According to PBE0-D3(BJ) on r²SCAN+rVV10 geometries, the reaction Sc-O + HF → Sc-F + H-O of one molecule with one Sc-O bond in amorphous Sc2O3 (at one 2.45 Å bond picked as typical, with the attacked Sc bonded to 7 O, and the leaving O to 5 Sc at angles of 89°, 89°, 92° and 155° to the bond) (remark: a learned potential made the glass; the molecule falls apart with no barrier; the attacked bond doesn't fully break) has a theoretical supercell band gap at Γ in the product state of 5.88 eV. At the HISS + one-dimensional multiphonon theory with HSE06 coupling level, C on O's site next to interstitial H in β-Ga2O3 [C2/m] (on the O site with 3 Ga neighbours at a mean 1.91 Å, net spin 1 μB at charge +2 and 0 μB at charge +1, in a metastable form at charge +1) (remark: it has rearranged away from the named sites; one charge is never the lowest (negative U); other routes probably dominate; such values missed their lab check badly, and real capture can be far faster) shows an electron-capture cross section of the +2 charge state at 300 K, direct multiphonon process of 4e-15 cm². At the rev-vdW-DF2 level, NH₃(a) + O(a) → NH₂(a) + OH(a) on NiAl(100) (Al-terminated) (remark: not checked against measurements) shows a surface reaction energy ΔE, each adsorbate in its own cell of -0.55 eV. At the LAK on r²SCAN geometries level, a Ga atom (bonded to 5 O; 2.21 Å from the defect) at an O vacancy holding one H (charge +1; as H on metal; the missing O was bonded to 3 Ga; nearest metals Ga at 1.7 Å, Ga at 2.1 Å, Ga at 2.2 Å, Ga at 3.4 Å and Ga at 3.6 Å) in amorphous In-Ga-O with In:Ga = 1:5 (remark: such values missed their lab check; a learned potential made the glass; the structure isn't a minimum in HSE06) shows a nuclear quadrupole coupling constant C_Q of ⁷¹Ga of -19.7 MHz. According to HSE06, V_O near the a-La₂O₃/a-SiO₂ interface (distance to interface 1 = 6.0 Å, in a-SiO₂, Si coordination number 2) (remark: one site in one model; one charge is only metastable; this method missed its lab check) has a (+1/0) charge transition level above the a-La₂O₃ VBM of -0.07 eV, an EC − Et (+1/0, a-La₂O₃) of 4.79 eV, a (+1/0) charge transition level above the a-SiO₂ VBM of 1.93 eV, an EC − Et (+1/0, a-SiO₂) of 5.54 eV, a (0/-1) charge transition level above the a-La₂O₃ VBM of 6.29 eV and an EC − Et (0/-1, a-La₂O₃) of -1.56 eV. At the RPBE level, C diffusion along the Σ11 (113)[1-10] symmetric tilt grain boundary in fcc Ag (remark: the same calculation in r2SCAN missed its lab check) shows an E_seg relative to the most stable bulk Ag site (negative = bound) of -0.18 eV. According to rev-vdW-DF2 with spin-orbit coupling, a heterobilayer of HfSSe over GaSe, AbbA CbA stacked, with the HfSSe layer's S, Hf and Se planes in that order going up (stacking sequence read from the bottom up, capital letters denote anions, lattice-matched by strain) (remark: not checked against measurements) has an Ev(Γ) vs. top-surface vacuum level of -5.918 eV, a fraction of the VBM state localized on layer 1 from the bottom of 2 %, a fraction of the VBM state localized on layer 2 from the bottom of 98 %, a M-valley conduction band edge Ec relative to the vacuum level on the upper side of -5.199 eV, a wavefunction weight on layer 1 from the bottom at the conduction band edge Ec of 1 % and a wavefunction weight on layer 2 from the bottom at the conduction band edge Ec of 99 %. At the HSE06 level, the nitrogen-tantalum pair (Nᵢ–Ta(Hf)) in baddeleyite-type hafnium(IV) oxide (charge +1, spin 1/2, about C1 symmetry, nucleus: O with 4 Hf at 2.13 to 2.29 Å, 2.79 Å from the atom with the most spin) (remark: this charge is never the stable one) shows a ¹⁷O A_iso of -5.28 MHz, an anisotropic part b of the ¹⁷O hyperfine interaction (A∥ = a_iso + 2b) of -2.09 MHz, a CQ(¹⁷O) of -0.81 MHz, an EFG asymmetry parameter η of 0.55, a net spin within the atom's Voronoi cell of 0.011 electrons and a local s-channel spin population (PAW-sphere projection) of 0.001 electrons. According to RPBE//r²SCAN+rVV10, the reaction HF(g) → F(surface) + 1/2 H2(g) on initially clean, unterminated 4H-SiC(112̄0) after adsorbing 18.6 nm⁻² of F (A = 1.07 nm² per surface cell) (remark: r2SCAN+rVV10 missed its lab check on metals; a rebuilt layer, which a real surface needn't reach) has an average reaction energy from zero to this coverage of -1.03 eV. According to PBEsol ΔSCF on r²SCAN geometries, the vacancy-silicon pair (V(N)–Si(B)) in hexagonal boron nitride (at the measured lattice, charge +2, atom: Si with 3 N at 1.69 to 1.97 Å, part of the defect) (remark: such values missed their lab check; the frozen core may make Si's shifts 10 to 20% too large) has a ΔEB(Si 2p) relative to Si_B (q = +1) of 1.12 eV. At the HSE06 on r²SCAN+rVV10 geometries level, wurtzite-structure GaN containing 16.7 at.% strontium and 16.7 at.% germanium relative to total cations (no applied stress, one quasirandom Ga₃₂Sr₈Ge₈N₄₈ supercell, lowest-energy route found for polarity inversion of 48 f.u., path unconstrained) (remark: not checked against measurements) shows a switching barrier Eb of 67.6 meV per formula unit. According to PBEsol, a supported Mn_4 cluster on bare RuAl(110) (most stable three-dimensional or standing geometry) has a min. d(Mn–Mn), intracluster of 2.40 Å, a min. distance to a surface ruthenium atom of 2.36 Å, a Q_Bader of the cluster of 0.43 e, a net Hirshfeld spin moment of the cluster of 6.2 μB and an E_adh (vs. isolated cluster at its as-adsorbed geometry, positive if bound) of 9.15 eV. At the HSE06 ΔSCF on r²SCAN+rVV10 geometries level, a surface Zr atom (bonded to 4 O, and to O of the adsorbate; 0.8 Å below the adsorbate-free surface's top heavy atom) beside reacted EtOH (split into C2H5O (on Zr) and H (on O)) on bare m-ZrO₂(001) surface (θ = 0.93 nm⁻²) (remark: its lab check passed, but had no case like this; the surface is metastable, as it has a lower form; its calibration, in a metal, may not carry over; other products may be lower; less sure for a transition metal in a compound) shows a Zr 3d5/2 core-level binding energy (CLBE, from the surface's pre-adsorption vacuum level, aligned to one measured peak) of 186.93 eV. At the DD-r²SCAN level, the vacancy-calcium pair (V(N)–Ca(Al)) in wurtzite aluminium nitride [P6₃mc, #186] (net magnetization 0 μB (q = 0), 1 μB (q = -1)) (remark: such values missed their lab check) shows a spectral width of the emission at T = 0 K (e⁻ capture, initial q = 0) of 0.53 eV and an emission bandwidth at 0 K for hole capture by a center of charge -1 of 0.54 eV. At the optB88-vdW//rev-vdW-DF2 level, NH adsorbed on Al/Cu-terminated η2-CuAl(001) (axes b < c < a) (remark: the same calculation in rev-vdW-DF2 missed its lab check) shows a ΔEf [NH₃(g)/H₂(g) reference] of -0.52 eV. At the PBEsol level, Li-doped monoclinic Hf₀.₅Zr₀.₅O₂ (P21/c) with Li on 6.25% of cation sites and charge-compensating vacancies on 4.69% of O sites (cell and ions relaxed to zero stress, single Hf₁₅Zr₁₅Li₂O₆₁ SQS cell) (remark: not checked against measurements) shows a pseudocubic short-axis length of 5.123 Å, an intermediate pseudo-cubic cell parameter of 5.158 Å and a max(apc, bpc, cpc) of 5.290 Å. At the RPBE//rev-vdW-DF2 level, bond cleavage in HCOOH* to yield CHOH* and O* on Ru(0001) with an acetylacetonate adlayer of 2.5 ligands nm⁻² (1.59 nm² cell, acac: acetylacetonate) (remark: the clean surface's cell may differ in width) shows a ΔEa,app (covered − clean), with gas-phase reference states of 0.28 eV. According to rev-vdW-DF2//r²SCAN+rVV10, the reaction Co(CH3CN)* + CH3CN(g) → Co(CH3CN)2* at the added Co atom (originally bonded to 4 Cl) on CoCl₂(101̄4) with an extra CoCl₂ formula unit (A = 1.49 nm² per surface cell) (remark: not checked against measurements) has a reaction energy of the ligand's uptake of -0.55 eV. At the r²SCAN with HSE06 band edges level, a substitutional erbium impurity at the aluminum site in cubic AlAs₈Ga₇ [F4̄3m, #216] (ordered phase of the alloy) shows an only thermodynamically stable charge state of 0.00 e. At the r²SCAN+rVV10 + harmonic transition-state theory on rescaled r²SCAN geometries and vibrations level, migration of the phosphorus interstitial in cubic titanium(IV) carbide [Fm3̄m, #225] (stable configuration: substitutional P on the C sublattice plus the ejected C atom) (remark: not checked against measurements; the lowest interstitial has a host atom off its site, which may take a high barrier to reach; in the undisturbed crystal it would dissolve less, bind to vacancies more strongly and perhaps move faster; a lower path may have been missed; most of the impurity would be trapped at vacancies, so a measured diffusivity would be lower; reaching this path from the most stable site may cost more) shows a base-10 logarithm of the diffusivity D (m²/s) at 100 °C of -53.8, a base-10 logarithm of the diffusivity D (m²/s) at 400 °C of -33.1, a base-10 logarithm of the diffusivity D (m²/s) at 800 °C of -23.5, an Arrhenius activation energy Ea of diffusion at 400 °C of 3.44 eV and a log10 of the diffusion pre-exponential factor D0 (m²/s) at 400 °C of -7.3. At the harmonic transition-state theory on RPBE//rev-vdW-DF2 level, the reaction HI* → H* + I* on Ir(111) precovered with 1.9 (MeCp) per nm² (lateral cell area: 1.61 nm²) (remark: the saddle is mainly another motion than the bond's breaking; the reactant is unbound in this method, so this means little) shows a log₁₀ of the forward rate constant kf (s⁻¹) at 200 °C of 10.8, a log₁₀ of the forward rate constant kf (s⁻¹) at 300 °C of 11.2 and a log₁₀ of the forward rate constant kf (s⁻¹) at 400 °C of 11.4. According to r²SCAN+rVV10, baddeleyite-type (P21/c) ZrO₂ with Mg substituting 3.12% of the cations, dopant-compensating vacancies on 1.56% of the O sites and additional uncompensated vacancies on 3.12% of the O sites (cell and ions relaxed to zero stress, single Zr₃₁MgO₆₁ SQS cell) has a mean BEC of Mg of 2.39 e, a mean BEC of Zr of 5.14 e and a mean BEC of O of -2.65 e. According to optB86b-vdW, PtSSe(Se-Pt-S)/HfS₂ in AbC AbC stacking, PtSSe on top and its atoms listed from the bottom (stacking sequence read from the bottom up, capital letters denote anions, lattice-matched by strain) (remark: not checked against measurements) has an electrostatic potential difference (vacuum above minus vacuum below) of -713.7 mV, a frequency of the shearing vibration between rigid layers of 17.1 cm^-1 and an interlayer breathing mode frequency in the rigid-layer approximation of 28.7 cm^-1. According to r2SCAN, the phosphorus-nitrogen pair (P(S)–N(S)) in 2H-moly disulfide (2H stacking, experimental cell dimensions, defect charge 0, trigonal C3v configuration) (remark: the structure may be metastable in r2SCAN) has an average distance between the defect N atom and 3 neighboring Mo atoms of 2.004 Å, a d(P–N) at the defect of 2.003 Å and a total spin magnetic moment of 0 μB. According to HSE06, a substitutional cobalt impurity at the silicon site in orthorhombic disilicon dinitride oxide [Cmc2₁, #36] (charge -2, spin 3/2, about C1 symmetry, nucleus: Si with 1 O at 1.56 Å and 3 N at 1.74 to 1.75 Å, 3.13 Å from the atom with the most spin) has a net spin within the atom's Voronoi cell of 0.008 electrons, a local s-channel spin population (PAW-sphere projection) of 0.002 electrons, an atomic p spin population ρp (PAW sphere) of 0.003 electrons and an atomic d spin population ρd (PAW sphere) of 0.003 electrons. According to RPBE + transition-state theory with a kT/h prefactor, a regular bond between Si and O near the interface of HfO₂/SiO₂/Si(110) (1.0 Å into the amorphous SiO2 from interface 1, the upper (110) face of Si against SiO2, total charge 0, reaction: among the atoms of Si-O + HF, a step that breaks O-H and F-H and forms O-H, Si-F, O-Hf and Si-F) (remark: one path at one site in one model; a more direct path may be much lower; not checked against measurements) has a log10(kf/s⁻¹) with zero-point energy correction at 125 °C of 2.6, a log10(kf/s⁻¹) with zero-point energy correction at 400 °C of 7.0, a log10(k_rev/s⁻¹) with zero-point energy correction at 125 °C of 9.3 and a log10(k_rev/s⁻¹) with zero-point energy correction at 400 °C of 11.0. According to HSE06, Nb on Al's site in Al8SbAs7 [F-43m] (an ordered alloy, on the 16e site with 4 As neighbours at a mean 2.48 Å, with the pure elements as reservoirs) (remark: a hybrid suits this metal reservoir poorly; not checked against measurements) has a defect formation energy E^f for a mid-gap Fermi level of 1.98 eV, a favoured charge state with the Fermi energy at the middle of the band gap of 0.00 e, a defect formation energy of the +1 charge state for EF at the valence band edge of 1.60 eV and a defect formation energy of the 0 charge state for EF at the valence band edge of 1.98 eV. At the PBE0-D3(BJ)//ωB97X-D3(BJ) level, the gas-phase dissociative electron attachment e⁻ + NbO(OH)(OiPr)2 → NbO(OiPr)2 + OH⁻ (remark: not checked against measurements) shows a thermodynamic energy threshold E_thr at 0 K of 3.43 eV. At the r2SCAN level, NbAl3 [I4/mmm] (D022 structure, in tension along [100], other stresses relaxed) shows a lateral strain in the [010] direction at 1% elongation of -0.4 %, a lateral strain in the [010] direction at 2.5% elongation of -0.9 %, a lateral strain in the [010] direction at 5% elongation of -1.6 %, a lateral strain in the [010] direction at 7.5% elongation of -2.4 %, a lateral strain in the [010] direction at 10% elongation of -3.2 % and a lateral strain in the [010] direction at 12.5% elongation of -4.0 %. At the HSE06 (relaxed in HSE06) level, fluorine substituting for oxygen in amorphous InGaZnO₄ with a low density of 5.24 g/cm³ (averaged over sites) (remark: a learned potential made the glass; not checked against measurements) shows a Fermi level, counted upwards from the conduction band minimum, at which the ion takes two electrons and parts into a neutral O vacancy and a distant ion (charge +1) of 0.38 eV. At the r²SCAN+rVV10 level, one He atom in a-La₂Si₂O₇ (most stable site in a single supercell, center 2.43 Å from the nearest unperturbed host atom, shortest guest–host distance d(He–O) = 2.54 Å) (remark: not checked against measurements; a learned potential made the glass) shows an insertion energy (from the gas phase, negative when bound) of 0.12 eV and a zero-point vibrational energy (ZPVE) correction to the solution energy of 0.05 eV. At the HSE06 level, a substitutional iodine impurity at the sulfur site in zinc-blende cadmium monosulfide (remark: a further charge may be stable; this method missed its lab check) shows a highest thermodynamically stable charge state of 1 e and a lower limit of the stable charge states of 0.00 e.